Computed values

At the DFT-r2SCAN level, Ti$_{4}$Se$_{3}$S (space group C2) (cell parameters taken from Zr$_{4}$Se$_{3}$S) shows an average distance from each atom to its closest neighbor of 2.684 Å and a mean bond length between the Ti site and its 6 nearest neighbours of 2.721 Å.
At the DFT-r2SCAN level, Y$_{2}$Ni$_{2}$Ga$_{3}$ (space group C2/m) (under +3% shear between [010] and [001]) shows an average distance from each atom to its closest neighbor of 2.555 Å, a shortest Ni–neighbor distance in the first coordination shell of 2.441 Å and a longest center-to-vertex distance in the Ni coordination polyhedron of 3.009 Å.